Calculated properties

fluorinated bixbyite Y2O3(111) (F: 9.3 nm⁻²), etch step *YF2 + *O + HF(g) + H2O(g) → *YF2-F + *O-H + H2O(g) (HF splitting its H-F bond over YF2 and O, with H2O as the proton's relay), site Y initially bonded to O at 2.20, 2.22, 2.28, 2.33 Å and F at 2.29, 2.38 Å, 1.94 nm² cell by r2SCAN+rVV10 (remark: one edge is a state of the slab's back; the surface has many forms, and lower ones may exist) → HOMO level of the slab before the etch step (E_vac = 0) -5.62 eV, slab conduction band minimum (CBM) including surface states, relative to vacuum, before reaction -2.05 eV, position of the slab's highest occupied electronic level after the step and loss of any gaseous product (vacuum level set to zero) -5.94 eV, lowest unoccupied orbital energy ε_LUMO of the slab relative to E_vac (post-step, any volatile product removed) -2.38 eV
(0001)-oriented SiO2 in the α-quartz phase with an uncovered, siloxane-bridged surface, reaction H2 → H* + H* (dissociative adsorption), cell area 1.44 nm² by r2SCAN+rVV10 (remark: one edge is a state of the slab's back) → E_HOMO (slab, vs. vacuum, before reaction) -8.78 eV, lowest unoccupied orbital energy of the unreacted slab on the vacuum scale -2.26 eV
CH3-terminated Si(111) (one CH3 per top-layer Si), etch step (*Si)3Si(CH3) + HF(g) + HF(g) → (*Si)3SiF + CH4(g) + HF(g) (HF replacing CH3, with a second HF as the proton's relay), cell area 1.15 nm² by r2SCAN+rVV10 (remark: its k-points omit Γ, so the gap may be too wide) → HOMO level of the slab before the etch step (E_vac = 0) -4.10 eV, slab conduction band minimum (CBM) including surface states, relative to vacuum, before reaction -2.71 eV, position of the slab's highest occupied electronic level after the step and loss of any gaseous product (vacuum level set to zero) -4.30 eV
hydroxylated wurtzite ZnO(10-10), with 3.0 terminal OH, 3.0 bridging OH and 3.0 H2O per nm², etch step *Zn + *OH + HF(g) → *Zn-F + H2O(g) (HF turning OH into H2O), 1.34 nm² cell by r2SCAN+rVV10 → HOMO level of the slab before the etch step (E_vac = 0) -5.85 eV, slab conduction band minimum (CBM) including surface states, relative to vacuum, before reaction -4.07 eV, outward dipole moment of the cell at the TS relative to the unreacted surface -0.17 e Å
clean In0.5Ga0.5As(110) surface, etch step *AsH + HCl(g) → Cl (on 1 In) + *AsH-H (HCl splitting its H-Cl bond; once the site has reacted with 1 HCl), cell area 1.46 nm² by r2SCAN+rVV10 (remark: its k-points omit Γ, so the gap may be too wide; the alloy is an ordered stand-in) → HOMO level of the slab before the etch step (E_vac = 0) -5.68 eV, slab conduction band minimum (CBM) including surface states, relative to vacuum, before reaction -4.03 eV
a-Si2N2O slab carrying 1.7 NH2, 3.4 OH and 3.4 NH per nm² of surface, etch step (*N)(*O)2SiF + HF(g) → (*N)(*O)SiF2 + *OH (HF breaking the Si-O back bond, with a neighbouring group of the surface as the proton's relay), Si with F at 1.59 Å, O at 1.62 and 1.62 Å and N at 1.70 Å in the initial state, 1.62 Å bond ruptured, 1.18 nm² per cell by r2SCAN+rVV10 (remark: one patch of a glass that a learned potential made; one site of one small amorphous model; the surface is metastable, as it has a lower form) → HOMO level of the slab before the etch step (E_vac = 0) -6.01 eV, slab conduction band minimum (CBM) including surface states, relative to vacuum, before reaction -1.52 eV
H-terminated Si(001)-(2×1), reaction GeH3SiH3(g) + H* → SiH3* + GeH4(g) (exchange with a surface group; the molecule's Si atom gives one of its own H atoms to the leaving group, and takes the surface's) at a surface Ge atom next to Si, cell area 2.36 nm² by r2SCAN+rVV10 (remark: its k-points omit Γ, so the gap may be too wide) → E_HOMO (slab, vs. vacuum, before reaction) -5.38 eV, lowest unoccupied orbital energy of the unreacted slab on the vacuum scale -3.39 eV, ε_HOMO of the product slab relative to the vacuum level after removal of any volatile product -5.37 eV
Ge(110), with one H on each top Ge atom, etch step Br2(g) → Br (on a further Ge and a further Ge) + Br (on a further H), with the surface's Ge-Ge and Ge-H parted, which frees HBr (the first reaction of Br2 near the Ge-Ge back bond of (*Ge)(*GeH)2GeH), 1.36 nm² cell by r2SCAN+rVV10 (remark: its k-points omit Γ, so the gap may be too wide) → HOMO level of the slab before the etch step (E_vac = 0) -4.97 eV, slab conduction band minimum (CBM) including surface states, relative to vacuum, before reaction -2.84 eV
β-Si3N4(0001) with 6.0 NH2 and 6.0 NH per nm², etch step (*N)SiF3 + Cl2(g) → *NCl + SiClF3(g) (Cl2 breaking the last Si-N back bond; once the site has reacted with 2 HF; the site also has a dative bond), 1.50 nm² cell by r2SCAN+rVV10 (remark: other bonds change too; the reference surface relaxed to a lower form) → position of the slab's highest occupied electronic level after the step and loss of any gaseous product (vacuum level set to zero) -4.38 eV, lowest unoccupied orbital energy ε_LUMO of the slab relative to E_vac (post-step, any volatile product removed) -1.38 eV, change in outward dipole moment per cell after the reaction step and removal of any gaseous product, relative to the surface before the step 0.49 e Å
(10-10) surface of AlN with one OH bonded to each outermost aluminum atom and one H to each outermost nitrogen atom, etch step *Al + *NH2 + HCl(g) → *Al-Cl + NH3(g) (HCl turning NH2 into NH3; once the site has reacted with 1 HCl), cell area 0.93 nm² by r2SCAN+rVV10 (remark: the surface is metastable, as it has a lower form) → HOMO level of the slab before the etch step (E_vac = 0) -7.06 eV, slab conduction band minimum (CBM) including surface states, relative to vacuum, before reaction -2.21 eV